First-principles data

Q: What does DFT (r2SCAN) give for SSeSi (space group I212121) (remark: doubtful: it includes the strain energy of another functional's geometry)?
A: The mixing enthalpy with respect to I-42d SiS2 and I-42d SiSe2 is 7.260 meV per atom.